Simulation summary

Within PET-OMat-S (machine-learned potential), NaScF$_{4}$ (P$\bar{6}$) (biaxial ε$_{∥}$ = -1%, (11$\bar{2}$0) plane) is found to have an E$_{strained}$ − E$_{unstrained}$ of 0.887 meV/atom and a mean biaxial stress (tension positive) of -1.302 GPa.
Within mBJ, Ge2BiSbTe5 (Cm) (remark: doubtful: the gap is so narrow that the bands may be crossed or inverted) is found to have a theoretical minimum direct energy gap of 0.231 eV.